According to LDA, a Sn-for-Bi substitution (Sn<sub>Bi</sub>) in Bi2 Cd1 Ge1 (P-4m2, #115) (6.25% Sn doping) has an electronic density of states near the Fermi level (within about 0.4 eV) of 0.446 states/eV per atom.
At the r2SCAN level, a neutral native O interstitial (O<sub>i</sub>) in palladinite (palladium monoxide) (32-atom simulation cell, Pd-rich chemical potentials) (remark: doubtful: it includes the strain energy of another functional's geometry) shows a defect formation enthalpy ΔH<sub>f</sub> of 3.1 eV.
At the r2SCAN level, Al2 Pt1 Th1 (Cmcm, #63) shows an electronic density of states near the Fermi level (within about 0.4 eV) of 0.556 states/eV per atom and a highest phonon frequency at q = 0 for the cell used in the calculation of 348.9 cm^-1.
According to PBEsol, a (100) slab of Al4 F3 N3 (C2, #5) (12.2 Å thick film) has an E<sub>vac</sub> − E<sub>CBM</sub> of 3.2 eV.
At the HSE03 level, a (11-20) slab of As1 In2 P1 (P3m1, #156) (8.6 Å thick film) shows an E<sub>vac</sub> − E<sub>CBM</sub> of 3.8 eV.
At the optB88-vdW level, a thin film exposing the (11-20) face of La1 Lu1 (t ≈ 11 Å, outermost La atoms replaced with Ca) shows a calculated bandgap of 0.0 eV.
At the PET-MAD-S 1.6 (machine-learned potential) level, the (100) surface of NaZn2Ga2 (I4/mmm) (5.9 Å film) shows a surface formation energy of 0.7 J/m^2.
According to PBEsol, Al1 Ga2 O6 Sc1 (R3, #146) has a modulus of rigidity (Hill average) of 95.29 GPa, a Young's modulus E in the Hill approximation of 248.4 GPa, an elastic constant C<sub>11</sub> of 367.4 GPa, an elastic constant C<sub>12</sub> of 170.2 GPa, an elastic constant C<sub>13</sub> of 126.5 GPa and an elastic constant C<sub>33</sub> of 325.6 GPa.